Calculated properties

We ran PBE+D3(BJ) on Bi_Te (site 1 of 2) in Sn4SSe5Te2 (P3m1) (doped with 25% bismuth) and found that its density of states within about 0.4 eV of the Fermi level is 0.327 states/eV per atom.